cubic GaTa6Si (space group Pm-3) was studied in DFT (PBEsol), where its electronic DOS in a window of about ±0.2 eV centered on the Fermi energy equals 1.218 states/eV per atom.

monoclinic PtBaAs2 (space group P2/m) was studied in DFT (r2SCAN), where its electronic DOS in a window of about ±0.2 eV centered on the Fermi energy equals 0.110 states/eV per atom, its Drude ħω_p (rms average over x, y and z) equals 2.158 eV and its ρ_0λ averaged over transport directions equals 73.25 10⁻¹⁶ Ω m².

Within DFT (PBEsol), Ti3Rh2CoAl3 (space group P-62m) is found to have an electronic DOS in a window of about ±0.2 eV centered on the Fermi energy of 0.634 states/eV per atom, a spin polarization P close to the Fermi level of 17.22 %, a Hill shear modulus of 59.23 GPa, a polycrystalline Young's modulus (Hill) of 158.7 GPa, an elastic constant C11 of 262.9 GPa and an elastic constant C12 of 149.1 GPa.

Within OFR2, tetragonal RhPtB2 (space group I-4m2) (at a pressure of 1.5 GPa) is found to have an electronic DOS in a window of about ±0.2 eV centered on the Fermi energy of 0.470 states/eV per atom and a Fermi velocity averaged over the Fermi surface of 4.856 10⁵ m/s.